Simulation summary

BiSbTeSe$_2$, 2D sheet; PBE; mixing enthalpy ΔH$_{mix}$ with respect to BiSbTe$_3$ and BiSbSe$_3$ in the same 2D structure 21.17 meV/atom
Bi2Sb2Te5Se, sheet; PET-OMat-S (machine-learned potential); mixing enthalpy ΔH$_{mix}$ with respect to BiSbTe$_3$ and BiSbSe$_3$ in the same 2D structure 12.46 meV/atom